DFT results

formula  symmetry  case  theory  remark  result  measured
beta-SiC  -  N<sub>C</sub> center, N doping level: 3.7%  r2SCAN  doubtful  total magnetic moment per cell 0.000 μ_B; largest local spin magnetic moment μ<sub>spin</sub> 0.000 μ_B  -
B20 NiSi  -  neutral V<sub>Si</sub> center, 32-atom simulation cell  PBEsol  -  DOS within ~0.4 eV of E<sub>F</sub> 0.337 states/eV per atom  -
Cd<sub>4</sub>YSbSO<sub>3</sub>  P4mm  -  PBE  -  mean atomic volume 20.1 Å³/atom  -
GaIn<sub>3</sub>S<sub>4</sub>  P3m1  Pb<sub>In</sub> center (site 3 of 3), 1 out of 12  MACE-MPA-0+D3(BJ) (machine-learned potential)  -  substitutional energy 1.25 eV  -
SnGe<sub>2</sub>SeTe<sub>2</sub>  P3m1  (11-20) surface plane, 6.3 Å slab  HSE06@PBE  -  calculated smallest valence-to-conduction band gap at the same k-point 1.216 eV  -
GaS  R-3m  sheet, 3 layers  PBE+D3(BJ)  -  ionization potential (IP) 5.74 eV  GaS (P63/mmc): ionisation energy = 6.5 eV
spinel MnFe<sub>2</sub>O<sub>4</sub>  -  -  PBEsol  not the ground state  magnetic moment per atom 1.00 Bohr magnetons per atom  saturation moment per atom = 0.714 μB (spinel)
SnSi<sub>3</sub>  P3m1  -  CHGNet 0.3.0 (machine-learned potential)  -  mean atomic volume 23.8 Å³/atom  -